First-principles data

InGaZnO₄ in a low-density amorphous state at 5.24 g/cm³, Zn atom (bonded to 4 O at 1.87 to 2.13 Å), defect-free, quenched sample 7
functional: r²SCAN
remark: such values missed their lab check; a learned potential made the glass; the sign means little, as η is near 1
C_Q(⁶⁷Zn): 28.5 MHz
asymmetry parameter of the nuclear quadrupole interaction: 0.95